Relaxed structures from a DFT study of the reaction CH2* → CH* + H* (decomposition of an adsorbed fragment; the group's H moves to a surface Ge atom that is two bonds from its site) bridging the two atoms of one dimer (Ge and Ge) on otherwise clean Ge(001)-2×1

They can include metastable forms and reference structures, such as a clean host or a free molecule. Learned potentials proposed many of the starting structures, and made any amorphous part.

A slab (CGe112H34), relaxed in r2SCAN+rVV10 with the first 64 atoms held:
147
Lattice="16.001 0 0 0 16.001 0 0 0 25" pbc="T T F"
H 2 0.829 6
H 6 0.829 6
H 10.001 0.829 6
H 14.001 0.829 6
H 2 3.171 6
H 6 3.171 6
H 10.001 3.171 6
H 14.001 3.171 6
H 2 4.829 6
H 6 4.829 6
H 10.001 4.829 6
H 14.001 4.829 6
H 2 7.171 6
H 6 7.171 6
H 10.001 7.171 6
H 14.001 7.171 6
H 2 8.83 6
H 6 8.83 6
H 10.001 8.83 6
H 14.001 8.83 6
H 2 11.172 6
H 6 11.172 6
H 10.001 11.172 6
H 14.001 11.172 6
H 2 12.83 6
H 6 12.83 6
H 10.001 12.83 6
H 14.001 12.83 6
H 2 15.172 6
H 6 15.172 6
H 10.001 15.172 6
H 14.001 15.172 6
Ge 2 2 7
Ge 6 2 7
Ge 10.001 2 7
Ge 14.001 2 7
Ge 2 6 7
Ge 6 6 7
Ge 10.001 6 7
Ge 14.001 6 7
Ge 2 10.001 7
Ge 6 10.001 7
Ge 10.001 10.001 7
Ge 14.001 10.001 7
Ge 2 14.001 7
Ge 6 14.001 7
Ge 10.001 14.001 7
Ge 14.001 14.001 7
Ge 0 2 8.414
Ge 4 2 8.414
Ge 8.001 2 8.414
Ge 12.001 2 8.414
Ge 0 6 8.414
Ge 4 6 8.414
Ge 8.001 6 8.414
Ge 12.001 6 8.414
Ge 0 10.001 8.414
Ge 4 10.001 8.414
Ge 8.001 10.001 8.414
Ge 12.001 10.001 8.414
Ge 0 14.001 8.414
Ge 4 14.001 8.414
Ge 8.001 14.001 8.414
Ge 12.001 14.001 8.414
Ge 4.061 0 9.822
Ge 7.987 0 9.825
Ge 12.06 0 9.825
Ge 15.985 0 9.826
Ge 4.016 4.001 9.826
Ge 7.937 3.996 9.818
Ge 12.017 3.993 9.812
Ge 15.942 4 9.822
Ge 4.07 8 9.831
Ge 7.994 8.001 9.834
Ge 12.034 8 9.834
Ge 15.986 8.001 9.829
Ge 4.017 12 9.825
Ge 7.937 12.006 9.817
Ge 12.017 12.007 9.811
Ge 15.942 12.001 9.822
Ge 2.03 0.001 11.144
Ge 1.97 4.002 11.145
Ge 9.977 3.991 11.118
Ge 2.034 8.002 11.147
Ge 1.97 12.001 11.145
Ge 9.977 12.009 11.117
Ge 10.031 0 11.153
Ge 10.02 8.001 11.195
Ge 6.028 0 11.327
Ge 14.025 0 11.333
Ge 5.974 4.006 11.33
Ge 13.97 3.993 11.318
Ge 6.038 8.001 11.346
Ge 14.012 8.001 11.322
Ge 5.974 11.995 11.33
Ge 13.969 12.009 11.318
Ge 1.996 2.001 12.534
Ge 9.988 2.008 12.525
Ge 2.001 6.001 12.536
Ge 9.959 5.958 12.527
Ge 2.001 10.003 12.538
Ge 9.959 10.043 12.528
Ge 1.997 14.002 12.532
Ge 9.989 13.992 12.522
Ge 5.991 2.002 12.783
Ge 13.997 2.003 12.792
Ge 6.018 5.993 12.811
Ge 14.015 5.995 12.776
Ge 6.018 10.009 12.809
Ge 14.014 10.006 12.776
Ge 5.992 14 12.784
Ge 13.997 13.999 12.794
Ge 3.91 1.873 14.128
Ge 11.901 1.855 14.122
Ge 0.083 2.128 14.129
Ge 8.075 2.128 14.123
Ge 0.089 5.867 14.133
Ge 8.116 5.857 14.14
Ge 11.904 5.972 14.085
Ge 3.918 6.131 14.131
Ge 3.92 9.871 14.131
Ge 11.904 10.032 14.087
Ge 0.088 10.129 14.134
Ge 8.115 10.142 14.14
Ge 0.085 13.868 14.129
Ge 8.077 13.871 14.121
Ge 3.908 14.129 14.127
Ge 11.899 14.147 14.12
Ge 8.986 0 14.899
Ge 3.013 4.004 14.916
Ge 0.986 7.998 14.92
Ge 3.013 11.998 14.915
Ge 0.983 15.999 14.914
Ge 10.943 3.922 14.981
Ge 10.942 12.081 14.981
Ge 8.623 8 15.198
Ge 11.159 8.002 15.169
Ge 3.374 0.001 15.74
Ge 11.371 0 15.738
Ge 0.621 3.995 15.746
Ge 3.377 8.001 15.745
Ge 0.621 12.002 15.746
Ge 8.55 3.979 15.771
Ge 8.549 12.021 15.772
C 9.932 8 16.714
H 9.945 7.094 17.315
H 9.943 8.905 17.316

A slab (CGe112H34), relaxed in r2SCAN+rVV10 with the first 64 atoms held:
147
Lattice="16.001 0 0 0 16.001 0 0 0 25" pbc="T T F"
H 2 0.829 6
H 6 0.829 6
H 10.001 0.829 6
H 14.001 0.829 6
H 2 3.171 6
H 6 3.171 6
H 10.001 3.171 6
H 14.001 3.171 6
H 2 4.829 6
H 6 4.829 6
H 10.001 4.829 6
H 14.001 4.829 6
H 2 7.171 6
H 6 7.171 6
H 10.001 7.171 6
H 14.001 7.171 6
H 2 8.83 6
H 6 8.83 6
H 10.001 8.83 6
H 14.001 8.83 6
H 2 11.172 6
H 6 11.172 6
H 10.001 11.172 6
H 14.001 11.172 6
H 2 12.83 6
H 6 12.83 6
H 10.001 12.83 6
H 14.001 12.83 6
H 2 15.172 6
H 6 15.172 6
H 10.001 15.172 6
H 14.001 15.172 6
Ge 2 2 7
Ge 6 2 7
Ge 10.001 2 7
Ge 14.001 2 7
Ge 2 6 7
Ge 6 6 7
Ge 10.001 6 7
Ge 14.001 6 7
Ge 2 10.001 7
Ge 6 10.001 7
Ge 10.001 10.001 7
Ge 14.001 10.001 7
Ge 2 14.001 7
Ge 6 14.001 7
Ge 10.001 14.001 7
Ge 14.001 14.001 7
Ge 0 2 8.414
Ge 4 2 8.414
Ge 8.001 2 8.414
Ge 12.001 2 8.414
Ge 0 6 8.414
Ge 4 6 8.414
Ge 8.001 6 8.414
Ge 12.001 6 8.414
Ge 0 10.001 8.414
Ge 4 10.001 8.414
Ge 8.001 10.001 8.414
Ge 12.001 10.001 8.414
Ge 0 14.001 8.414
Ge 4 14.001 8.414
Ge 8.001 14.001 8.414
Ge 12.001 14.001 8.414
Ge 4.017 0 9.827
Ge 7.941 0 9.825
Ge 12.014 0 9.825
Ge 15.94 0 9.822
Ge 4.059 4 9.822
Ge 7.984 3.994 9.811
Ge 12.064 3.995 9.817
Ge 15.985 4.001 9.825
Ge 4.015 8 9.829
Ge 7.967 8.001 9.834
Ge 12.008 8 9.834
Ge 15.932 8.001 9.831
Ge 4.059 12.002 9.822
Ge 7.984 12.007 9.812
Ge 12.064 12.005 9.817
Ge 15.985 12.001 9.825
Ge 1.97 0 11.144
Ge 2.031 4.002 11.145
Ge 10.024 3.992 11.117
Ge 1.967 8 11.148
Ge 2.031 12.001 11.145
Ge 10.025 12.011 11.118
Ge 9.971 0 11.152
Ge 9.981 8 11.195
Ge 5.977 -0.001 11.333
Ge 13.974 0 11.326
Ge 6.032 3.992 11.319
Ge 14.028 4.005 11.329
Ge 5.99 8 11.322
Ge 13.964 8 11.346
Ge 6.031 12.007 11.318
Ge 14.028 11.994 11.33
Ge 2.004 2.001 12.532
Ge 10.014 2.009 12.521
Ge 1.999 6 12.539
Ge 10.044 5.958 12.528
Ge 2.001 10.002 12.536
Ge 10.043 10.043 12.527
Ge 2.005 14.002 12.535
Ge 10.014 13.994 12.526
Ge 6.004 2.002 12.794
Ge 14.01 2.001 12.784
Ge 5.988 5.995 12.776
Ge 13.985 5.991 12.809
Ge 5.987 10.005 12.777
Ge 13.985 10.008 12.811
Ge 6.005 13.998 12.793
Ge 14.011 13.999 12.783
Ge 0.092 1.871 14.128
Ge 8.103 1.854 14.118
Ge 3.915 2.131 14.129
Ge 11.925 2.128 14.12
Ge 3.913 5.869 14.135
Ge 11.889 5.858 14.14
Ge 8.098 5.971 14.088
Ge 0.082 6.129 14.132
Ge 0.083 9.869 14.131
Ge 8.098 10.03 14.086
Ge 3.911 10.132 14.134
Ge 11.887 10.144 14.14
Ge 3.918 13.87 14.13
Ge 11.928 13.872 14.124
Ge 0.091 14.127 14.129
Ge 8.101 14.147 14.122
Ge 3.017 -0.001 14.913
Ge 11.016 -0.001 14.899
Ge 0.987 4.001 14.918
Ge 3.015 8 14.921
Ge 0.988 11.996 14.917
Ge 9.062 3.921 14.977
Ge 9.061 12.08 14.98
Ge 8.846 8.001 15.169
Ge 11.386 8.001 15.2
Ge 0.627 -0.002 15.741
Ge 8.631 0.001 15.738
Ge 3.38 3.997 15.747
Ge 0.623 7.999 15.745
Ge 3.381 12.003 15.747
Ge 11.454 3.979 15.771
Ge 11.453 12.021 15.773
C 10.074 7.999 16.713
H 10.064 7.093 17.313
H 10.062 8.903 17.317

A slab (CGe112H34), relaxed in r2SCAN+rVV10 with the first 64 atoms held:
147
Lattice="16.001 0 0 0 16.001 0 0 0 25" pbc="T T F"
H 2 0.829 6
H 6 0.829 6
H 10.001 0.829 6
H 14.001 0.829 6
H 2 3.171 6
H 6 3.171 6
H 10.001 3.171 6
H 14.001 3.171 6
H 2 4.829 6
H 6 4.829 6
H 10.001 4.829 6
H 14.001 4.829 6
H 2 7.171 6
H 6 7.171 6
H 10.001 7.171 6
H 14.001 7.171 6
H 2 8.83 6
H 6 8.83 6
H 10.001 8.83 6
H 14.001 8.83 6
H 2 11.172 6
H 6 11.172 6
H 10.001 11.172 6
H 14.001 11.172 6
H 2 12.83 6
H 6 12.83 6
H 10.001 12.83 6
H 14.001 12.83 6
H 2 15.172 6
H 6 15.172 6
H 10.001 15.172 6
H 14.001 15.172 6
Ge 2 2 7
Ge 6 2 7
Ge 10.001 2 7
Ge 14.001 2 7
Ge 2 6 7
Ge 6 6 7
Ge 10.001 6 7
Ge 14.001 6 7
Ge 2 10.001 7
Ge 6 10.001 7
Ge 10.001 10.001 7
Ge 14.001 10.001 7
Ge 2 14.001 7
Ge 6 14.001 7
Ge 10.001 14.001 7
Ge 14.001 14.001 7
Ge 0 2 8.414
Ge 4 2 8.414
Ge 8.001 2 8.414
Ge 12.001 2 8.414
Ge 0 6 8.414
Ge 4 6 8.414
Ge 8.001 6 8.414
Ge 12.001 6 8.414
Ge 0 10.001 8.414
Ge 4 10.001 8.414
Ge 8.001 10.001 8.414
Ge 12.001 10.001 8.414
Ge 0 14.001 8.414
Ge 4 14.001 8.414
Ge 8.001 14.001 8.414
Ge 12.001 14.001 8.414
Ge 4.018 0.002 9.83
Ge 7.944 0 9.83
Ge 15.936 0.001 9.824
Ge 4.061 3.998 9.821
Ge 7.988 3.999 9.823
Ge 12.055 4.001 9.824
Ge 15.987 3.999 9.825
Ge 4.016 7.998 9.823
Ge 7.956 8.001 9.827
Ge 12.024 8.002 9.822
Ge 15.94 7.999 9.823
Ge 4.047 12.007 9.809
Ge 7.989 11.997 9.827
Ge 12.05 11.996 9.83
Ge 15.992 12.006 9.813
Ge 12.01 15.998 9.827
Ge 1.966 0.006 11.143
Ge 2.033 4 11.143
Ge 1.971 7.998 11.144
Ge 2.027 12.009 11.142
Ge 9.973 0.006 11.159
Ge 10.024 3.988 11.15
Ge 9.991 7.985 11.157
Ge 10.021 11.976 11.18
Ge 5.978 0.022 11.339
Ge 13.967 0.013 11.329
Ge 6.026 3.985 11.322
Ge 14.028 3.993 11.321
Ge 5.983 7.994 11.319
Ge 13.974 7.995 11.333
Ge 6.012 12.035 11.297
Ge 14.035 12.026 11.307
Ge 1.998 2.004 12.538
Ge 9.974 1.995 12.548
Ge 1.998 6 12.536
Ge 10.028 5.996 12.533
Ge 1.997 10.005 12.521
Ge 1.998 14.007 12.534
Ge 10.004 13.993 12.544
Ge 10.035 9.954 12.581
Ge 5.934 10.031 12.721
Ge 14.039 10.032 12.749
Ge 6.031 2.01 12.824
Ge 13.975 2.005 12.799
Ge 5.995 5.989 12.774
Ge 13.985 5.983 12.784
Ge 5.993 14.014 12.787
Ge 14.002 14.012 12.785
Ge 0.074 1.873 14.123
Ge 8.134 1.953 14.148
Ge 3.92 2.137 14.127
Ge 11.89 2.168 14.14
Ge 11.895 5.781 14.124
Ge 3.917 5.86 14.131
Ge 8.112 5.865 14.067
Ge 0.076 6.122 14.118
Ge 0.095 9.881 14.116
Ge 3.896 10.14 14.121
Ge 8.001 10.071 14.056
Ge 11.983 10.182 14.11
Ge 3.909 13.882 14.128
Ge 11.917 13.911 14.131
Ge 0.083 14.139 14.128
Ge 8.073 14.197 14.137
Ge 3.01 0.013 14.915
Ge 10.991 0.037 14.908
Ge 0.979 3.997 14.916
Ge 3.015 7.995 14.899
Ge 0.987 12.012 14.912
Ge 9.038 12.117 14.935
Ge 11.57 7.982 15.137
Ge 8.539 7.978 15.207
Ge 8.854 3.945 15.405
Ge 0.619 0.008 15.74
Ge 8.61 0.055 15.731
Ge 3.371 3.996 15.748
Ge 0.621 8.001 15.725
Ge 3.378 12.01 15.743
Ge 11.422 12.033 15.733
Ge 11.394 3.988 15.832
C 10.07 8.381 16.177
H 10.068 9.413 16.535
H 8.09 4.011 16.745

A slab (CGe112H34), relaxed in r2SCAN+rVV10 with the first 64 atoms held:
147
Lattice="16.001 0 0 0 16.001 0 0 0 25" pbc="T T F"
H 2 0.829 6
H 6 0.829 6
H 10.001 0.829 6
H 14.001 0.829 6
H 2 3.171 6
H 6 3.171 6
H 10.001 3.171 6
H 14.001 3.171 6
H 2 4.829 6
H 6 4.829 6
H 10.001 4.829 6
H 14.001 4.829 6
H 2 7.171 6
H 6 7.171 6
H 10.001 7.171 6
H 14.001 7.171 6
H 2 8.83 6
H 6 8.83 6
H 10.001 8.83 6
H 14.001 8.83 6
H 2 11.172 6
H 6 11.172 6
H 10.001 11.172 6
H 14.001 11.172 6
H 2 12.83 6
H 6 12.83 6
H 10.001 12.83 6
H 14.001 12.83 6
H 2 15.172 6
H 6 15.172 6
H 10.001 15.172 6
H 14.001 15.172 6
Ge 2 2 7
Ge 6 2 7
Ge 10.001 2 7
Ge 14.001 2 7
Ge 2 6 7
Ge 6 6 7
Ge 10.001 6 7
Ge 14.001 6 7
Ge 2 10.001 7
Ge 6 10.001 7
Ge 10.001 10.001 7
Ge 14.001 10.001 7
Ge 2 14.001 7
Ge 6 14.001 7
Ge 10.001 14.001 7
Ge 14.001 14.001 7
Ge 0 2 8.414
Ge 4 2 8.414
Ge 8.001 2 8.414
Ge 12.001 2 8.414
Ge 0 6 8.414
Ge 4 6 8.414
Ge 8.001 6 8.414
Ge 12.001 6 8.414
Ge 0 10.001 8.414
Ge 4 10.001 8.414
Ge 8.001 10.001 8.414
Ge 12.001 10.001 8.414
Ge 0 14.001 8.414
Ge 4 14.001 8.414
Ge 8.001 14.001 8.414
Ge 12.001 14.001 8.414
Ge 7.946 0.001 9.831
Ge 12.012 0.004 9.827
Ge 15.936 0 9.825
Ge 4.053 3.998 9.817
Ge 7.981 3.999 9.816
Ge 12.061 3.999 9.819
Ge 15.986 3.998 9.82
Ge 4.017 8 9.823
Ge 7.959 8.002 9.828
Ge 12.026 8.002 9.822
Ge 15.942 8 9.824
Ge 4.053 12.007 9.814
Ge 7.994 11.997 9.832
Ge 12.045 11.995 9.835
Ge 15.989 12.005 9.816
Ge 4.02 15.999 9.829
Ge 1.969 0 11.143
Ge 2.027 4.001 11.142
Ge 10.022 4.001 11.131
Ge 1.973 8.002 11.145
Ge 2.028 12.008 11.141
Ge 9.995 8.027 11.158
Ge 10.021 11.987 11.193
Ge 9.976 15.99 11.162
Ge 6.02 3.986 11.312
Ge 14.03 3.992 11.321
Ge 5.985 8.01 11.319
Ge 13.976 8.007 11.333
Ge 6.015 12.033 11.306
Ge 14.032 12.021 11.307
Ge 5.979 15.991 11.34
Ge 13.968 15.998 11.331
Ge 1.998 2.002 12.529
Ge 10.009 2.014 12.536
Ge 2.001 6 12.532
Ge 10.045 6.009 12.5
Ge 1.998 10.007 12.526
Ge 1.997 14.004 12.539
Ge 10.017 9.969 12.609
Ge 9.972 14.004 12.556
Ge 5.96 10.033 12.742
Ge 5.994 1.998 12.791
Ge 13.996 1.998 12.791
Ge 5.969 5.991 12.754
Ge 14.003 5.986 12.774
Ge 14.011 10.033 12.762
Ge 6.029 14.001 12.818
Ge 13.977 14.003 12.794
Ge 8.089 5.929 14.038
Ge 8.082 1.824 14.129
Ge 0.085 1.871 14.125
Ge 3.905 2.123 14.126
Ge 11.912 2.104 14.141
Ge 11.908 5.819 14.105
Ge 3.908 5.865 14.135
Ge 0.084 6.123 14.12
Ge 0.084 9.883 14.111
Ge 3.903 10.142 14.12
Ge 8.027 10.134 14.079
Ge 11.958 10.222 14.132
Ge 11.894 13.838 14.138
Ge 3.921 13.868 14.126
Ge 0.073 14.131 14.124
Ge 8.127 14.058 14.149
Ge 0.987 3.997 14.915
Ge 3.01 8.005 14.903
Ge 0.984 12.008 14.916
Ge 3.008 15.99 14.914
Ge 10.99 15.971 14.902
Ge 9.06 3.888 14.968
Ge 11.563 8.003 15.142
Ge 8.512 8.017 15.219
Ge 8.837 12.055 15.388
Ge 3.377 3.991 15.747
Ge 0.618 8.006 15.723
Ge 3.378 12.004 15.746
Ge 0.617 15.999 15.739
Ge 8.611 15.961 15.722
Ge 11.448 3.983 15.777
Ge 11.381 12.022 15.814
C 10.06 8.347 16.192
H 10.053 9.362 16.597
H 8.104 12.002 16.748

A slab (CGe112H34), relaxed in r2SCAN+rVV10 with the first 64 atoms held:
147
Lattice="16.001 0 0 0 16.001 0 0 0 25" pbc="T T F"
H 2 0.829 6
H 6 0.829 6
H 10.001 0.829 6
H 14.001 0.829 6
H 2 3.171 6
H 6 3.171 6
H 10.001 3.171 6
H 14.001 3.171 6
H 2 4.829 6
H 6 4.829 6
H 10.001 4.829 6
H 14.001 4.829 6
H 2 7.171 6
H 6 7.171 6
H 10.001 7.171 6
H 14.001 7.171 6
H 2 8.83 6
H 6 8.83 6
H 10.001 8.83 6
H 14.001 8.83 6
H 2 11.172 6
H 6 11.172 6
H 10.001 11.172 6
H 14.001 11.172 6
H 2 12.83 6
H 6 12.83 6
H 10.001 12.83 6
H 14.001 12.83 6
H 2 15.172 6
H 6 15.172 6
H 10.001 15.172 6
H 14.001 15.172 6
Ge 2 2 7
Ge 6 2 7
Ge 10.001 2 7
Ge 14.001 2 7
Ge 2 6 7
Ge 6 6 7
Ge 10.001 6 7
Ge 14.001 6 7
Ge 2 10.001 7
Ge 6 10.001 7
Ge 10.001 10.001 7
Ge 14.001 10.001 7
Ge 2 14.001 7
Ge 6 14.001 7
Ge 10.001 14.001 7
Ge 14.001 14.001 7
Ge 0 2 8.414
Ge 4 2 8.414
Ge 8.001 2 8.414
Ge 12.001 2 8.414
Ge 0 6 8.414
Ge 4 6 8.414
Ge 8.001 6 8.414
Ge 12.001 6 8.414
Ge 0 10.001 8.414
Ge 4 10.001 8.414
Ge 8.001 10.001 8.414
Ge 12.001 10.001 8.414
Ge 0 14.001 8.414
Ge 4 14.001 8.414
Ge 8.001 14.001 8.414
Ge 12.001 14.001 8.414
Ge 4.023 0.002 9.832
Ge 7.943 0 9.83
Ge 15.94 0 9.822
Ge 4.063 3.998 9.82
Ge 7.98 4 9.822
Ge 12.048 4.002 9.821
Ge 15.99 3.999 9.825
Ge 4.019 7.997 9.825
Ge 7.954 8.001 9.828
Ge 12.019 8.002 9.824
Ge 15.942 8 9.822
Ge 4.047 12.007 9.809
Ge 7.989 11.997 9.827
Ge 12.049 11.996 9.831
Ge 15.99 12.006 9.815
Ge 12.007 15.998 9.827
Ge 1.969 0.005 11.142
Ge 2.035 4 11.144
Ge 10.019 3.992 11.146
Ge 1.973 7.999 11.142
Ge 2.027 12.008 11.142
Ge 9.97 0.012 11.163
Ge 9.985 7.99 11.163
Ge 10.022 11.978 11.181
Ge 5.981 0.027 11.345
Ge 13.97 0.005 11.322
Ge 6.021 3.982 11.327
Ge 14.022 3.995 11.312
Ge 5.985 7.986 11.326
Ge 13.975 8.003 11.327
Ge 6.011 12.034 11.297
Ge 14.033 12.026 11.309
Ge 2.003 2.001 12.538
Ge 9.948 2.007 12.545
Ge 2.001 6.002 12.535
Ge 9.986 5.996 12.534
Ge 1.998 10.004 12.52
Ge 1.998 14.006 12.533
Ge 9.996 13.997 12.545
Ge 10.025 9.96 12.588
Ge 5.936 10.029 12.718
Ge 6.055 2.008 12.837
Ge 13.999 2.002 12.782
Ge 6.015 5.981 12.784
Ge 14.007 5.986 12.772
Ge 14.039 10.032 12.753
Ge 5.991 14.014 12.785
Ge 14 14.013 12.789
Ge 0.083 1.872 14.128
Ge 3.93 2.136 14.121
Ge 11.895 2.063 14.093
Ge 8.106 5.75 14.116
Ge 3.926 5.858 14.124
Ge 11.896 5.874 14.072
Ge 0.085 6.123 14.124
Ge 0.097 9.88 14.116
Ge 3.898 10.138 14.119
Ge 7.993 10.054 14.068
Ge 11.981 10.19 14.111
Ge 3.909 13.882 14.127
Ge 11.911 13.895 14.133
Ge 0.084 14.139 14.129
Ge 8.068 14.191 14.139
Ge 8.144 2.059 14.19
Ge 3.015 0.016 14.914
Ge 0.988 3.997 14.917
Ge 3.022 7.991 14.898
Ge 0.989 12.011 14.911
Ge 9.027 12.104 14.937
Ge 10.941 15.991 14.93
Ge 8.522 7.927 15.173
Ge 11.555 8.016 15.172
Ge 11.092 3.976 15.426
Ge 0.623 0.005 15.743
Ge 8.569 0.078 15.712
Ge 3.379 3.995 15.742
Ge 0.627 8.003 15.728
Ge 3.379 12.008 15.74
Ge 11.414 12.028 15.74
Ge 8.554 3.954 15.816
C 10.025 8.37 16.175
H 10.009 9.402 16.533
H 11.904 3.988 16.74

A slab (CGe112H36), relaxed in r2SCAN+rVV10 with the first 64 atoms held:
149
Lattice="16.001 0 0 0 16.001 0 0 0 25" pbc="T T F"
H 2 0.829 6
H 6 0.829 6
H 10.001 0.829 6
H 14.001 0.829 6
H 2 3.171 6
H 6 3.171 6
H 10.001 3.171 6
H 14.001 3.171 6
H 2 4.829 6
H 6 4.829 6
H 10.001 4.829 6
H 14.001 4.829 6
H 2 7.171 6
H 6 7.171 6
H 10.001 7.171 6
H 14.001 7.171 6
H 2 8.83 6
H 6 8.83 6
H 10.001 8.83 6
H 14.001 8.83 6
H 2 11.172 6
H 6 11.172 6
H 10.001 11.172 6
H 14.001 11.172 6
H 2 12.83 6
H 6 12.83 6
H 10.001 12.83 6
H 14.001 12.83 6
H 2 15.172 6
H 6 15.172 6
H 10.001 15.172 6
H 14.001 15.172 6
Ge 2 2 7
Ge 6 2 7
Ge 10.001 2 7
Ge 14.001 2 7
Ge 2 6 7
Ge 6 6 7
Ge 10.001 6 7
Ge 14.001 6 7
Ge 2 10.001 7
Ge 6 10.001 7
Ge 10.001 10.001 7
Ge 14.001 10.001 7
Ge 2 14.001 7
Ge 6 14.001 7
Ge 10.001 14.001 7
Ge 14.001 14.001 7
Ge 0 2 8.414
Ge 4 2 8.414
Ge 8.001 2 8.414
Ge 12.001 2 8.414
Ge 0 6 8.414
Ge 4 6 8.414
Ge 8.001 6 8.414
Ge 12.001 6 8.414
Ge 0 10.001 8.414
Ge 4 10.001 8.414
Ge 8.001 10.001 8.414
Ge 12.001 10.001 8.414
Ge 0 14.001 8.414
Ge 4 14.001 8.414
Ge 8.001 14.001 8.414
Ge 12.001 14.001 8.414
Ge 4.019 0 9.827
Ge 7.943 -0.001 9.826
Ge 15.942 -0.001 9.822
Ge 4.063 4 9.824
Ge 7.977 3.999 9.817
Ge 12.046 4 9.819
Ge 15.988 4.001 9.826
Ge 4.022 8 9.829
Ge 7.947 8.002 9.829
Ge 12.016 8.003 9.821
Ge 15.943 8.002 9.824
Ge 4.062 12.001 9.822
Ge 7.986 12.004 9.82
Ge 12.058 12.002 9.822
Ge 15.985 12.001 9.828
Ge 12.013 15.998 9.821
Ge 1.971 0 11.144
Ge 9.976 0.001 11.149
Ge 2.032 4.001 11.147
Ge 10.014 4.012 11.135
Ge 1.972 8 11.146
Ge 2.032 12.001 11.144
Ge 10.026 11.99 11.141
Ge 9.984 8.001 11.153
Ge 5.977 0.005 11.335
Ge 6.028 3.997 11.331
Ge 14.017 3.999 11.317
Ge 5.981 7.994 11.339
Ge 13.97 8.009 11.326
Ge 6.03 12 11.325
Ge 14.023 12.002 11.33
Ge 13.972 15.994 11.321
Ge 2.001 1.999 12.534
Ge 9.96 2.005 12.506
Ge 2.002 6.001 12.537
Ge 9.965 6.009 12.518
Ge 2.002 10.001 12.534
Ge 10.008 10.001 12.538
Ge 2.001 14.001 12.534
Ge 9.998 13.993 12.532
Ge 6.017 1.999 12.803
Ge 14.014 1.997 12.774
Ge 6.025 5.992 12.799
Ge 14.01 5.998 12.774
Ge 6.01 10.006 12.789
Ge 13.992 10.006 12.797
Ge 5.999 13.998 12.787
Ge 14.001 14.002 12.794
Ge 0.088 1.866 14.132
Ge 8.122 1.906 14.119
Ge 11.897 2.018 14.059
Ge 3.918 2.13 14.125
Ge 3.925 5.868 14.125
Ge 11.88 5.948 14.054
Ge 0.086 6.127 14.131
Ge 8.126 6.063 14.122
Ge 0.085 9.872 14.125
Ge 8.097 9.893 14.127
Ge 3.918 10.132 14.126
Ge 11.886 10.162 14.129
Ge 3.914 13.872 14.128
Ge 11.914 13.852 14.136
Ge 0.087 14.128 14.129
Ge 8.085 14.121 14.13
Ge 3.017 0.002 14.915
Ge 0.986 3.997 14.916
Ge 3.023 7.998 14.911
Ge 0.987 11.999 14.915
Ge 8.999 12.006 14.935
Ge 10.95 15.946 14.931
Ge 11.401 8.029 15.208
Ge 8.686 3.983 15.304
Ge 11.178 3.982 15.344
Ge 8.572 0.012 15.727
Ge 3.376 4 15.739
Ge 0.625 8.003 15.74
Ge 8.204 7.975 15.716
Ge 3.378 12.001 15.741
Ge 0.624 15.996 15.745
Ge 11.387 12.006 15.772
C 10.089 7.983 16.596
H 8.215 3.996 16.771
H 11.764 3.984 16.767
H 10.128 7.072 17.192
H 10.116 8.868 17.231
